{"compound": "Hg2SnSe4", "space_group": "No. 121", "method": "r2SCAN, of the electrons alone, at long wavelengths", "real part of the refractive index": 2.922, "birefringence δ": 0.025}
{"compound": "TlAgTe", "space_group": "No. 62", "method": "DFT-r2SCAN", "magnetic moment [Bohr magnetons per atom]": 0.0}
{"compound": "Ba3W2O9", "space_group": "No. 167", "method": "DFT-r2SCAN", "crystallographic density D_x [g/cm³]": 7.36, "E_hull (compound itself excluded from the hull) [meV atom⁻¹]": 0, "cohesive energy E_c [eV per atom]": 6.32}
{"compound": "MgCl2", "space_group": "No. 62", "method": "DFT-HSE06", "formation energy per atom [eV per atom]": -2.0, "expt.": "MgCl2 (R-3m): formation enthalpy = -641.32 kJ/mol (298.15 K)"}